Simulation summary

Compound; Symmetry; Theory; Bulk modulus B [GPa]
Li2BeSi5; P212121; DFT (r2SCAN); 73
TaNi2Te2; Pnma; DFT (r2SCAN); 36
RbCuTeS3; P21/c; r2SCAN+rVV10; 24
Fe2CoIr; P4/mmm; DFT (r2SCAN); 219